Task: estimate the LC-ωPBE-D3(BJ)/SMD//B3LYP-D4 result for the aqueous cleavage of the Si-H bond of SiH(SiH3)2-H (a cluster model of silicon) by HF2⁻ with NH4⁺ (3 further explicit waters, etchant at 1 mol/L, its parts already together, associative path) (remark: this method missed its lab check).
Answer: effective activation Gibbs energy at 25 °C (maximum rise above the lowest preceding minimum, reactants included) 87.7 kJ/mol and decadic logarithm of the Eyring–Polanyi rate per bond in s⁻¹ at 25 °C with the pre-formed etchant complex at 1 mol dm⁻³ -2.6

Q: What does ωB97M-V/C-PCM//B3LYP-D4 give for Si–C bond cleavage in SiF₃-CH₂SiH₃ (SiC or SiCO cluster model) via acid hydrolysis with H₃O⁺ in water (3 further explicit waters, etchant at 1 mol/L, associative path) (remark: this method missed its lab check; probably too high, as the hydronium must stay beside the bond)?
A: The effective activation Gibbs energy at 25 °C (maximum rise above the lowest preceding minimum, reactants included) is 192.8 kJ/mol and the log10 of the Eyring rate constant per bond (s⁻¹) at 25 °C and 1 M etchant is -21.0.

Q: What does DLPNO-CCSD(T)/CBS//B3LYP-D4 plus ωB97M-V/SMD solvation give for the aqueous oxidation of the Si-H bond of Si(SiH3)2F-H (a cluster model of silicon) by H2O2 with HF (3 further explicit waters, etchant at 1 mol/L, its parts already together, one-step oxidation) (remark: this method missed its lab check)?
A: The effective activation Gibbs energy at 25 °C (maximum rise above the lowest preceding minimum, reactants included) is 107.0 kJ/mol and the decadic logarithm of the Eyring–Polanyi rate per bond in s⁻¹ at 25 °C with the pre-formed etchant complex at 1 mol dm⁻³ is -6.0.

Task: estimate the ωB97M-V/C-PCM//B3LYP-D4 result for the aqueous cleavage of the Ge-O bond of Ge(OH)3-OGe(OH)3 (a cluster model of GeO2) by H2SO4 (3 further explicit waters, etchant at 1 mol/L, its parts already together, associative path) (remark: this method missed its lab check).
Answer: effective activation Gibbs energy at 25 °C (maximum rise above the lowest preceding minimum, reactants included) 34.3 kJ/mol and decadic logarithm of the Eyring–Polanyi rate per bond in s⁻¹ at 25 °C with the pre-formed etchant complex at 1 mol dm⁻³ 6.8

Q: What does ωB97M-V/SMD//B3LYP-D4 give for the aqueous cleavage of the Si-H bond of Si(SiH3)(NH2)(OH)-H (a cluster model of silicon with nitrogen) by OH⁻ (3 further explicit waters, etchant at 1 mol/L, associative path) (remark: this method missed its lab check)?
A: The effective activation Gibbs energy at 25 °C (maximum rise above the lowest preceding minimum, reactants included) is 44.6 kJ/mol, the log10 of the Eyring rate constant per bond (s⁻¹) at 25 °C and 1 M etchant is 5.0 and the base-10 logarithm of the second-order rate constant per bond in L/(mol·s) from the Eyring equation at 25 °C and infinite dilution is 5.8.

Q: What does LC-ωPBE-D3(BJ)/SMD//B3LYP-D4 give for the aqueous cleavage of the B-N bond of B(OH)2-NHBH2 (a cluster model of boron nitride) by HF with H3O⁺ (3 further explicit waters, etchant at 1 mol/L, its parts already together, associative path) (remark: this method missed its lab check)?
A: The effective activation Gibbs energy at 25 °C (maximum rise above the lowest preceding minimum, reactants included) is 64.3 kJ/mol and the decadic logarithm of the Eyring–Polanyi rate per bond in s⁻¹ at 25 °C with the pre-formed etchant complex at 1 mol dm⁻³ is 1.5.

Q: What does PBE0-D3(BJ)/SMD//B3LYP-D4 give for Al–N bond cleavage in Al(OH)₂(H₂O)-NHAl(OH)₂(H₂O) (AlN cluster model) by two HF molecules in aqueous solution (3 further explicit waters, etchant at 1 mol/L, its parts already together, a path on which the metal first binds the new group) (remark: this method missed its lab check; rough, as its top isn't a saddle; the metal has fewer neighbors than in many solids, so may react far more easily than its film; the metal may hold too few waters; ωB97M-V's barriers on metals are below measured ones; forms with a further bridge, which can be much lower, were left out)?
A: The effective activation Gibbs energy at 25 °C (maximum rise above the lowest preceding minimum, reactants included) is 53.5 kJ/mol and the decadic logarithm of the Eyring–Polanyi rate per bond in s⁻¹ at 25 °C with the pre-formed etchant complex at 1 mol dm⁻³ is 3.4.

Q: What does LC-ωPBE-D3(BJ)/SMD//B3LYP-D4 give for the Ge–Si bond oxidation reaction between Ge(SiH₃)(OH)₂-SiH₃ (cluster representation of SiGe) and the aqueous H₂O₂/HCl system (3 further explicit waters, etchant at 1 mol/L, its parts already together, an alternative to the lowest path found, multistep oxidation) (remark: this method missed its lab check; ωB97M-V's barriers for Ge and SiGe are far above those from measured etch rates)?
A: The effective activation Gibbs energy at 25 °C (maximum rise above the lowest preceding minimum, reactants included) is 112.6 kJ/mol.

Task: estimate the PBE0-D3(BJ)/SMD//B3LYP-D4 result for the aqueous oxidation of the Si-Si bond of SiH(SiH3)2-SiH3 (a cluster model of silicon) by H2O2 with HCl (3 further explicit waters, etchant at 1 mol/L, its parts already together, one-step oxidation) (remark: this method missed its lab check).
Answer: effective activation Gibbs energy at 25 °C (maximum rise above the lowest preceding minimum, reactants included) 127.9 kJ/mol and decadic logarithm of the Eyring–Polanyi rate per bond in s⁻¹ at 25 °C with the pre-formed etchant complex at 1 mol dm⁻³ -9.6

Q: What does ωB97M-V/SMD//B3LYP-D4 give for Ge–H bond scission by OH⁻(aq) in the Ge(GeH₃)₂F-H cluster model of germanium (3 further explicit waters, etchant at 1 mol/L, an alternative to the lowest path found, associative path) (remark: this method missed its lab check; ωB97M-V's barriers for Ge and SiGe are far above those from measured etch rates)?
A: The effective activation Gibbs energy at 25 °C (maximum rise above the lowest preceding minimum, reactants included) is 102.6 kJ/mol.

Q: What does DLPNO-CCSD(T)/CBS//B3LYP-D4 plus ωB97M-V/SMD solvation give for the aqueous oxidation of the Si-H bond of SiH(SiH3)2-H (a cluster model of silicon) by H2O2 with F⁻ (3 further explicit waters, etchant at 1 mol/L, its parts already together, an alternative to the lowest path found, multistep oxidation) (remark: this method missed its lab check)?
A: The effective activation Gibbs energy at 25 °C (maximum rise above the lowest preceding minimum, reactants included) is 128.0 kJ/mol.

Task: estimate the ωB97M-V/SMD//B3LYP-D4 result for the aqueous cleavage of the Al-O bond of Al(OH)2(H2O)-OAl(OH)2(H2O) (a cluster model of Al2O3) by HBr (3 further explicit waters, etchant at 1 mol/L, its parts already together, an alternative to the lowest path found, a path on which the metal first binds the new group) (remark: this method missed its lab check; the metal has fewer neighbors than in many solids, so may react far more easily than its film; the metal may hold too few waters; ωB97M-V's barriers on metals are below measured ones; forms with a further bridge, which can be much lower, were left out).
Answer: effective activation Gibbs energy at 25 °C (maximum rise above the lowest preceding minimum, reactants included) 50.4 kJ/mol

Task: estimate the LC-ωPBE-D3(BJ)/SMD//B3LYP-D4 result for the acidic hydrolysis of Si(NHSiH₃)₂(OH)-OSiH₃ (a SiON cluster model) at the Si-O bond by H₃O⁺ in aqueous solution (3 further explicit waters, etchant at 1 mol/L, an alternative to the lowest path found, associative path) (remark: this method missed its lab check).
Answer: effective activation Gibbs energy at 25 °C (maximum rise above the lowest preceding minimum, reactants included) 72.4 kJ/mol

Q: What does LC-ωPBE-D3(BJ)/SMD//B3LYP-D4 give for the aqueous cleavage of the Si-O bond of Si(OCH3)2(CH=CH2)-OCH3 by acid hydrolysis with H3O⁺ (3 further explicit waters, etchant at 1 mol/L, associative path) (remark: this method missed its lab check; probably too high, as the hydronium must stay beside the bond)?
A: The effective activation Gibbs energy at 25 °C (maximum rise above the lowest preceding minimum, reactants included) is 81.4 kJ/mol and the log10 of the Eyring rate constant per bond (s⁻¹) at 25 °C and 1 M etchant is -1.5.

Task: estimate the ωB97M-V/SMD//B3LYP-D4 result for H₂O₂ oxidation of the Si–H bond of the Si model cluster SiH(SiH₃)₂–H in water (3 further explicit waters, etchant at 1 mol/L, multistep oxidation) (remark: this method missed its lab check).
Answer: effective activation Gibbs energy at 25 °C (maximum rise above the lowest preceding minimum, reactants included) 145.8 kJ/mol, log10 of the Eyring rate constant per bond (s⁻¹) at 25 °C and 1 M etchant -12.8 and base-10 logarithm of the second-order rate constant per bond in L/(mol·s) from the Eyring equation at 25 °C and infinite dilution -12.8

Task: estimate the ωB97M-V/SMD//B3LYP-D4 result for the oxidation of SiH₂(OH)–SnH₃ (SiGeSn model cluster) at the Si–Sn bond by CH3COOOH(aq) (3 further explicit waters, etchant at 1 mol/L, an alternative to the lowest path found, multistep oxidation) (remark: this method missed its lab check; the vibrations don't confirm a saddle).
Answer: effective activation Gibbs energy at 25 °C (maximum rise above the lowest preceding minimum, reactants included) 79.1 kJ/mol